amorphous indium gallium oxide with an atomic In:Ga ratio of 2:1, Ga atom (bonded to 4 O; to 5 O without the defect; 2.26 Å from the defect) at interstitial H (charge -1; as a hydroxyl; nearest metals Ga at 2.3 Å, In at 2.4 Å, In at 2.5 Å, In at 2.7 Å and In at 2.8 Å) | HSE06 on r2SCAN geometries (remark: such values missed their lab check; a learned potential made the glass; it may ionize in a larger cell; metals trap two of the electrons, and in HSE06 such forms are almost never as stable as charge +1) | quadrupole interaction constant C_Q of the ⁷¹Ga nucleus 9.8 MHz
O(ads) on Ru(101̄5) precovered with acac (C5H7O2) at 1.8 ligands/nm², 1.69 nm² cell, acac: acetylacetonate | optB88-vdW//rev-vdW-DF2 (remark: the same calculation in rev-vdW-DF2 missed its lab check on clean surfaces; the clean surface's cell may differ in width) | adsorption energy difference from the bare surface (positive if weaker) -0.19 eV
h-boron nitride in P6₃/mmc, complex formed by a B-on-N antisite defect and substitutional O on the N site, at the measured lattice, charge -1, atom: N with 3 B at 1.42 to 1.53 Å, 2.8 Å from the defect | PBEsol ΔSCF on r2SCAN geometries (remark: such values missed their lab check) | N 1s core-level shift relative to the perfect crystal -1.73 eV
zinc blende indium phosphide, substitutional Na on the In site, net magnetization 1 μB (q = -1), 0 μB (q = -2) | DFT (r2SCAN) (remark: such values missed their lab check) | effective phonon energy ħΩ in charge state -1, along the -1/-2 configuration coordinate 9 meV | ΔE_rel at q = -2, initial geometry q = -1 0.18 eV | Huang–Rhys factor S for relaxation in charge state -2 from the geometry of charge state -1 13 | effective phonon energy ħΩ in charge state -2, along the -1/-2 configuration coordinate 12 meV | spectral width of the emission at T = 0 K (e⁻ capture, initial q = -1) 0.14 eV
polar o-phase HfO₂ (Pca21, No. 29) with S at an anion-site fraction of 1.56%, uniform P → −P switching, O through the cation planes via Pbcm, unstressed Hf₃₂O₆₃S cell | DFT (PBEsol) (remark: the same calculation in r2SCAN+rVV10 missed its lab check; real films switch at far lower fields) | forward-switching intrinsic E_c, from the steepest gradient of the energy–polarization path 16.5 MV/cm | intrinsic coercive field from the maximum slope of the switching path, backward 16.5 MV/cm
amorphous Ga-Zn oxide (Ga:Zn = 1:2), O atom (bonded to 1 Ga and 3 Zn at 1.91 to 2.05 Å), defect-free, quenched sample 7 | r2SCAN with semicore states (remark: such values missed their lab check; a learned potential made the glass) | C_Q (e²qQ/h) of ¹⁷O -1.21 MHz
the reactant complex of the gas-phase protolysis Zr(OH)F3 + H2O → Zr(OH)2F2 + HF, singlet | ωB97X-D3(BJ) | d(H–F) for the bond formed by the reaction 2.45 Å | MBO(H–F) for the bond formed during the reaction 0.00
the product complex of the gas-phase protolysis RuF5 + H2O2 → Ru(OOH)F4 + HF, quartet | ωB97M-V//ωB97X-D3(BJ) (remark: not checked against measurements) | relative enthalpy at 298 K (vs. separated reactants) -132.6 kJ mol⁻¹
alpha-quartz SiO2 in P3221, S on O's site next to a vacancy of Si, charge +1, spin 1/2, about C1 symmetry, nucleus: S with 2 O at 1.57 to 1.59 Å, part of the defect and with the most spin | DD-PBE0 on HSE06 geometries (remark: this charge is never the stable one) | Voronoi spin population of the atom 0.537 electrons
wurtzite Al₀.₆₇Sc₀.₃₃N(0001) sandwiched between short-circuited Ru(0001) electrodes, 8 cation planes thick, ordered alloy with zigzag chains of the rarer cation, hcp Ru strained to fit the film, abrupt single-domain model, with 1/3 N removed for each outermost cation at its top interface, at the top electrode | r2SCAN+rVV10 (remark: this method missed its lab check; includes any change in the interface's bonding) | change in electron barrier height on polarisation reversal (pointing away from the electrode minus towards it) 0.48 eV | effective screening length of the electrodes 0.020 Å
non-crystalline In–Ga–Zn oxide with [In]:[Ga]:[Zn] = 5:1:6, O atom (bonded to 1 In and 3 Zn at 1.93 to 2.16 Å) (the higher in coupling of 2 such), undefected host, quenched structure no. 6 | r2SCAN with semicore states (remark: such values missed their lab check; a learned potential made the glass) | C_Q (e²qQ/h) of ¹⁷O 2.51 MHz
cubic diamond (carbon), NV center, defect charge -1, point group C3v | PBEsol at r2SCAN's lattice | ⟨d(N–C)⟩ over 3 C neighbors of the defect N 1.472 Å
4-layer GaSe in the AbbA-BccB-AbbA-BaaB stacking order, bottom-up stacking notation, uppercase anions | DFT (LDA) (remark: not checked against measurements) | a (fixed at the monolayer value) 3.706 Å | electrostatic potential step Δφ across the slab (vacuum above minus below) -0.8 mV | out-of-plane polarization P_2D (positive upward) -0.007 pC/m
wz-GaN:Sr,Ge with 4.17% Sr and 4.17% Ge as percentages of all cation sites, fully relaxed, single Ga₄₄Sr₂Ge₂N₄₈ SQS, single domain | r2SCAN+rVV10 | clamped-ion e33 -0.85 C/m2 | piezoelectric tensor component e33, internal-displacement contribution 1.62 C/m2 | clamped-ion C33 439 GPa
amorphous In-Zn oxide (In:Zn = 2:1), Zn atom (bonded to 4 O; 2.69 Å from the defect) at interstitial H (charge -1; as a hydroxyl; nearest metals Zn at 2.5 Å, In at 2.6 Å, In at 2.6 Å, Zn at 2.7 Å and In at 2.9 Å) | DFT (r2SCAN) (remark: not checked against measurements; a learned potential made the glass; it may ionize in a larger cell; metals trap two of the electrons, and in HSE06 such forms are almost never as stable as charge +1; includes a lasting rearrangement of the glass; without the cell's charged background, about 0.2 eV higher per unit of positive charge; with the core hole its sign may differ) | initial-state Zn 1s core-level binding energy shift relative to the Zn average in the defect-free film 0.06 eV | initial-state zinc 1s core-electron binding energy minus that of the same atom without the defect 0.26 eV
reaction Zr(N(CH3)2)3(Cp)* → Zr(N(CH3)2)3* + (Cp)* on Al-terminated D023-ZrAl3(110) | optB88-vdW//rev-vdW-DF2 (remark: the same calculation in rev-vdW-DF2 missed its lab check; only an estimate, as no saddle converged) | forward barrier E_a,fwd, referenced to the adsorbed reactant 1.25 eV | transition-state energy relative to the gas-phase reactant -0.49 eV
adsorbed Mn monomer on Ag(111) stretched biaxially by 3% | RPBE (remark: not checked against measurements) | E_a for hopping along the fast-diffusion direction 0.036 eV
amorphous In-Ga-Zn oxide (In:Ga:Zn = 4:1:1), Ga atom (bonded to 4 O; 2.87 Å from the defect) at interstitial H (charge -1; as a hydroxyl; nearest metals In at 2.6 Å, In at 2.7 Å, In at 2.7 Å, In at 2.7 Å and In at 2.7 Å) | DFT (r2SCAN) (remark: not checked against measurements; a learned potential made the glass; the structure isn't a minimum in HSE06; it may ionize in a larger cell; metals trap two of the electrons, and in HSE06 such forms are almost never as stable as charge +1; without the cell's charged background, about 0.2 eV higher per unit of positive charge; with the core hole its sign may differ) | initial-state Ga 1s core-level binding energy shift relative to the Ga average in the defect-free film 0.03 eV | initial-state gallium 1s core-electron binding energy minus that of the same atom without the defect -0.10 eV
atomic N adsorbed on Al-terminated Ni2Al3(10-11) | rev-vdW-DF2 (remark: this method missed its lab check) | E_form using NH₃ gas and H₂ gas as references -1.27 eV
gaseous ZnFI, name: fluoroiodozinc | binary-encounter-Bethe (BEB) theory on Hartree-Fock orbitals with an ωB97M-V threshold (remark: this method missed its lab check) | maximum total electron-impact ionization cross section 8.31 Å²
4H-silicon carbide, substitutional S on the Si site, 4H polytype, charge -1, spin 1/2, on the quasi-cubic site of Si, about Cs symmetry, nucleus: C with 4 Si at 1.88 to 1.90 Å, 5.39 Å from the atom with the most spin, mean of 2 alike | r2SCAN on HSE06 geometries | Voronoi spin population of the atom 0.008 electrons
decomposition of chemisorbed or physisorbed SiF₃CH₃ to surface-bound SiF₂CH₃ and F on Si/Ti-terminated Ti₅Si₃(0001) | rev-vdW-DF2 (remark: the program warned about an electronic state) | length of the breaking Si-F bond in the transition state 2.14 Å | modulus of the imaginary harmonic frequency of the transition structure on a rigid slab 95 cm^-1 | net Bader charge of the adsorbate at the transition state -1.23 e | ZPE(TS) − ZPE(reactant state) -0.01 eV
Ga3AlP4 in P-43m, Re on Ga's site, an ordered alloy | DFT (r2SCAN) (remark: the spin is unsure) | number of singly occupied orbitals in the +2 charge state 2 | number of singly occupied orbitals in the +1 charge state 1 | number of singly occupied orbitals in the 0 charge state 0.0 | number of singly occupied orbitals in the -1 charge state 1 | on-site magnetic moment of Re in the +2 charge state, integrated over the PAW sphere 1.32 μB | on-site magnetic moment of Re in the +1 charge state, integrated over the PAW sphere 0.71 μB
bare (100) facet of MgO, band of the Mg-N stretch of N bonded to two C and Mg (mixed with the skeletal bend at N bonded to two C and Mg; motion of the slab's own bonds; one mode per cell) at the reacting site after the step SiMe3(NMe2) → SiMe3* + NMe2*, 1.4 nm² supercell | HSE06-D3(BJ) (remark: such values missed their lab check in r2SCAN+rVV10; the product may have lower forms; less sure, as it couples to atoms that were held) | vibrational frequency in the harmonic approximation 436 cm^-1